{"formula": "LiCoTe", "sg": "P4/nmm, No. 129", "xc": "r²SCAN", "largest local moment [μ_B]": 1.87, "saturation magnetisation μ_0M_s [T]": 0.00, "unsigned degree of spin polarisation at E_F [%]": 0.00, "energy change from FM to the most stable non-FM ordering [meV per magnetic atom]": -10}
{"formula": "Ti3PtP2", "sg": "Pm, No. 6", "xc": "r2SCAN+rVV10", "remark": "the magnetic order is undecided", "largest local moment [μ_B]": 0.44, "saturation magnetisation μ_0M_s [T]": 0.00, "unsigned degree of spin polarisation at E_F [%]": 1, "energy change from FM to the most stable non-FM ordering [meV per magnetic atom]": -3}
{"formula": "BaLaNb2O7", "sg": "Imma, No. 74", "xc": "r²SCAN", "largest local moment [μ_B]": 0.28, "saturation magnetisation μ_0M_s [T]": 0.07, "unsigned degree of spin polarisation at E_F [%]": 100, "energy change from FM to the most stable non-FM ordering [meV per magnetic atom]": 16}
{"formula": "CuHg3AlO5", "sg": "P2_1, No. 4", "xc": "r²SCAN", "largest local moment [μ_B]": 0.60, "saturation magnetisation μ_0M_s [T]": 0.00, "energy change from FM to the most stable non-FM ordering [meV per magnetic atom]": -26}
{"formula": "FePb2Sb", "sg": "P-1, No. 2", "xc": "r2SCAN+rVV10", "largest local moment [μ_B]": 2.83, "unsigned degree of spin polarisation at E_F [%]": 22}
{"formula": "Cs4TlAgMn2Cl12", "sg": "Cmmm, No. 65", "xc": "HSE06", "remark": "the magnetic order is undecided", "largest local moment [μ_B]": 4.13, "saturation magnetisation μ_0M_s [T]": 0.15, "energy change from FM to the most stable non-FM ordering [meV per magnetic atom]": 28}
{"formula": "Ba2CuCoN2", "sg": "P2/c, No. 13", "xc": "r²SCAN", "largest local moment [μ_B]": 1.45, "saturation magnetisation μ_0M_s [T]": 0.00, "energy change from FM to the most stable non-FM ordering [meV per magnetic atom]": -219}
{"formula": "Pd2VGe", "sg": "P63/mmc", "xc": "r²SCAN", "largest local moment [μ_B]": 2.28, "saturation magnetisation μ_0M_s [T]": 0.00, "unsigned degree of spin polarisation at E_F [%]": 0.00, "energy change from FM to the most stable non-FM ordering [meV per magnetic atom]": -101}